DFT results

| Compound | System | Theory | Remark | Result |
|---|---|---|---|---|
| a free-standing (010) film of 6 cation layers cut from polar orthorhombic (Pca21) ZrO2 | polar axis c, 2×1 cell, bare, doped with 2 Y for Zr and 1 O vacancy per 54 Å² cell, dopants in the outermost cation layer | r2SCAN on r2SCAN+rVV10 geometries | not checked against measurements | solution energy (taking up bixbyite Y2O3 and giving off monoclinic ZrO2) 0.016 eV per Y; change on doping in the vacuum-level step (face near the dopants minus far face) -1.53 eV |
| freestanding (10-10)-oriented film of wurtzite AlN (P63mc, 6 cation layers thick) | 3×2 cell, bare, doped with 1 Y for Al per 92 Å² cell, dopants in the outermost cation layer | r2SCAN on r2SCAN+rVV10 geometries | not checked against measurements | solution energy (taking up rock-salt YN and giving off wurtzite AlN) -0.206 eV per Y; change on doping in the vacuum-level step (face near the dopants minus far face) -0.88 eV |